Computed values

Cd4Se3S (space group Pm-3m), +2% biaxial strain in the (001) plane, other dimensions held by rSCAN (remark: doubtful) -> electronic density of states near the Fermi level (within about 0.2 eV) 0.043 states/eV per atom
Ge3 Sn1 (space group P3m1, no. 156) by DFT (PBE) -> electronic density of states near the Fermi level (within about 0.2 eV) 0.083 states/eV per atom
In2 Li1 Ru1 (space group Fm-3m, no. 225), (110)-plane biaxial strain: +1.5% by WC -> electronic density of states near the Fermi level (within about 0.2 eV) 0.502 states/eV per atom, Fermi-surface average of v_F 6.351 10⁵ m/s
Ba1 Ca1 Cd4 Sb4 (space group P2/m, no. 10), +3% strain applied along the [010] axis by revPBE (remark: doubtful) -> electronic density of states near the Fermi level (within about 0.2 eV) 0.030 states/eV per atom
Pt1 Se4 Zr1 (space group P-3m1, no. 164), -2% strain applied along the [11-20] axis by PBE+D3(BJ) -> electronic density of states near the Fermi level (within about 0.2 eV) 0.176 states/eV per atom, E_strained − E_unstrained 3.285 meV/atom, applied uniaxial stress (σ > 0 for tension) -2.347 GPa
Li1 Mo3 S6 (space group P-3m1, no. 164), 4.5 GPa by DFT (r2SCAN) -> electronic density of states near the Fermi level (within about 0.2 eV) 0.501 states/eV per atom
TaMo (space group Pm-3m) by DFT (PBE) -> electronic density of states near the Fermi level (within about 0.2 eV) 0.631 states/eV per atom, Fermi-surface average of v_F 7.514 10⁵ m/s
Pt1 Ru2 (space group P-3m1, no. 164) by RPBE -> electronic density of states near the Fermi level (within about 0.2 eV) 1.065 states/eV per atom, Fermi-surface average of v_F 5.092 10⁵ m/s
Ca2 Cu1 O3 (space group Immm, no. 71) by PW91 -> electronic density of states near the Fermi level (within about 0.2 eV) 0.117 states/eV per atom
C1 Si1 Sn1 Ta1 (space group Pmm2, no. 25), 7.5 GPa by DFT (r2SCAN) -> electronic density of states near the Fermi level (within about 0.2 eV) 0.486 states/eV per atom, Fermi-surface average of v_F 4.224 10⁵ m/s
Ga4 Mo1 (space group Immm, no. 71) by DFT (PBE) -> electronic density of states near the Fermi level (within about 0.2 eV) 0.318 states/eV per atom
Co1 Ge1 Ir1 Si1 (space group P2_1, no. 4) by DFT-LDA (remark: doubtful: the average over energy may be far from the value at the Fermi level itself, and can even change the other way) -> electronic density of states near the Fermi level (within about 0.2 eV) 0.349 states/eV per atom